DFT results

When ScNbN2Br2 (Pmm2, No. 25) is calculated with DFT-HSE06, the theoretical band gap is 1.78 eV. When the (11-20) surface of MoN (P63/mmc, No. 194) (4.2 Å thick film) is calculated with DFT-PBEsol, the mean nearest-neighbour (NN) spacing is 2.057 angstrom, the film thickness (nucleus to nucleus) is 2.703 angstrom and the shortest interatomic distance d_min is 2.031 angstrom. We ran DFT-PBEsol on HfTi2Nb3C5N (Cm, No. 8) (remark: doubtful: the cell and its end members may not have kept one structure) and found that its enthalpy of mixing ΔH_mix from the C2/m end members HfTi2Nb3N6 and HfTi2Nb3C6 is -22.64 meV/atom. When Zr3Te2S (R32, No. 155) is calculated with DFT (LDA) (remark: doubtful: it includes the strain energy of another functional's geometry), the enthalpy of mixing ΔH_mix from the P-6m2 end members ZrTe and ZrS is 119.5 meV/atom. When the (001) surface of TiWAl (Fmm2, No. 42) (14.0 Å thick film) is calculated with DFT-PBEsol, the mean nearest-neighbour (NN) spacing is 2.653 angstrom, the film thickness (nucleus to nucleus) is 12.10 angstrom and the shortest interatomic distance d_min is 2.497 angstrom. When Sr4MoWCr2O12 (I4/mmm) is calculated with PET-OMat-S (machine-learned potential) (remark: not the ground state), the volume is 12.8 Å3/atom. We ran SCAN on Ir substituting for Ru in RuNiAl2 (P4/mmm) (1 in 8) and found that its density of states within about 0.4 eV of the Fermi energy is 0.308 states/eV per atom. When the (110) surface of FePt2Ni (P4/mmm, No. 123) (3.8 Å thick film) is calculated with EAM (force field), the surface energy γ is 2.67 J m⁻².